Simulation summary

formula; case; functional; remark; result
Ni(tmeda)Cl adsorbed on Al-terminated Ni2Al3(10-11); tmeda: tetramethylethylenediamine; rev-vdW-DF2; this method missed its lab check; formation energy (against Ni(s), CH4(g), NH3(g), HCl(g) and H2(g)) 1.64 eV
AbC CbA-stacked antiparallel heterobilayer of CdCl2 (top) and HfSe2 (bottom); registry given bottom first, anions in caps, strained to a shared lattice constant a; rev-vdW-DF2; "not checked against measurements; sensitive to the choice of valence shells"; "energy relative to AbC AcB stacking 62.52 meV per unit cell; interlayer spacing between the facing atomic planes 3.640 Å"
gaseous ZrH; name: zirconium monohydride; binary-encounter-Bethe (BEB) theory on G0W0 levels//ωB97X-D3(BJ); "not checked against measurements; a ground state's spin is unsure"; "peak total electron-impact ionization cross section 8.27 Å²; electron energy at the peak of the ionization cross section 46 eV"
the reaction Hf(NH)Cl2* + H* → Hf(NH)Cl* + HCl* on Hf/N-terminated HfN(100); -; rev-vdW-DF2; "this method missed its lab check; the path's real top is probably higher; a lower minimum lies just before the saddle; only an estimate, as no saddle converged; a reactant or product has no intact minimum"; activation barrier from the separately adsorbed reactants 2.84 eV
CH3CH2I* → CH2CH2I* + H* over Mo(110) carrying 1.1 PhMe/nm²; cell cross-section 1.75 nm^2; harmonic transition-state theory on optB88-vdW//rev-vdW-DF2; "the same calculation in rev-vdW-DF2 missed its lab check on clean surfaces' barriers; the path may rise further; only an estimate, as no saddle converged; further bonds break past the saddle"; "log10 of the forward rate constant in s⁻¹ (200 °C) 10.8; log10 of the forward rate constant in s⁻¹ (300 °C) 11.0; log10 of the forward rate constant in s⁻¹ (400 °C) 11.2"
Int-1 of the acidic (H3O⁺) hydrolysis of Si–O in the SiO2 model cluster SiF3–OSiH3 (aqueous); "2 further explicit waters, etchant at 1 mol/L, associative path; at this point: adduct"; B3LYP-D4/C-PCM; -; Si-O distance (bond to the leaving group) 1.657 Å
amorphous oxide with a metal composition of In:Ga:Zn = 1:4:1; "Zn atom (neighbours O at 1.92, 2.00, 2.05 and 2.07 Å; nearest metal Ga at 2.95 Å; 2.9 Å from the defect) at interstitial H (charge +1; as a hydroxyl; nearest metals Zn at 2.5 Å, Ga at 2.6 Å, In at 2.6 Å, Ga at 2.8 Å and Ga at 2.8 Å)"; r2SCAN ΔSCF; "not checked against measurements; a learned potential made the glass; includes a lasting rearrangement of the glass; without the cell's charged background, about 0.2 eV higher per unit of positive charge"; core-level Zn 2p binding-energy shift (relative to its element's mean in the defect-free film) 0.59 eV
the reaction cyclo[CH2CH2CH2CH2CH2CH2]* → cyclo[CH2CH2CH2CH2CH2CH]* + H* on Rh(100); -; r2SCAN+rVV10//rev-vdW-DF2; the same calculation in rev-vdW-DF2 missed its lab check; "activation barrier from the adsorbed reactant 0.40 eV; energy of the transition state relative to the gas-phase reactant -0.53 eV"
oxygen vacancy in amorphous In–Ga–Zn–O (In:Ga:Zn = 1:1:2); 32 electron-trapping sites sampled, Fermi level at the CBM; HISS; "a learned potential made the glass; not checked against measurements"; share of sites whose stable charge is +2 12 %
pristine (10-10) face of GaN; ordered monolayer of the thiol C4H10S (R-SH → RS* + H*, R = butyl, H* on a surface anion), molecular coverage 4.06 nm⁻², 2 per periodic cell; optB88-vdW on rev-vdW-DF2 geometries; not checked against measurements; reaction energy per molecule (from the uncoated surface and the gas, negative if favourable) -3.15 eV
dissociation of adsorbed Ir(hfac)(CO)2 into adsorbed Ir(hfac)(CO) and adsorbed CO on Ir(111) carrying 23.0 preadsorbed B atoms per nm²; 1.61 nm² cell, hfac: hexafluoroacetylacetonate; harmonic transition-state theory on r2SCAN+rVV10//rev-vdW-DF2; "the same calculation in rev-vdW-DF2 missed its lab check on clean surfaces' barriers; the surface itself rearranges; the layer rearranges into a higher form than its reference, and a lower one may exist; the layer has a lower arrangement that the search missed; the search may have missed a lower arrangement of the layer; may be too fast, as any rise to the separated fragments isn't counted"; "log10 of the forward rate constant in s⁻¹ (200 °C) 4.3; log10 of the forward rate constant in s⁻¹ (300 °C) 6.0; log10 of the forward rate constant in s⁻¹ (400 °C) 7.2"
the aqueous oxidation of the Si-H bond of Si(GeH3)3-H (a cluster model of SiGe) by H2O2 with F⁻; 3 further explicit waters, etchant at 1 mol/L, its parts already together, multistep oxidation; PBE0-D3(BJ)/SMD//B3LYP-D4; this method missed its lab check; "Gibbs energy of the reactant complex relative to the separated reactants (25 °C) 21.9 kJ/mol; Gibbs energy of the first transition state relative to the separated reactants (Si-F forms, 25 °C) 62.1 kJ/mol; Gibbs energy of the intermediate relative to the separated reactants (adduct, 25 °C) 50.6 kJ/mol; Gibbs energy of the second transition state relative to the separated reactants (H-O forms, Si-H breaks, O-O breaks and H transfer, 25 °C) 118.8 kJ/mol; Gibbs energy of the product complex relative to the separated reactants (25 °C) -381.5 kJ/mol"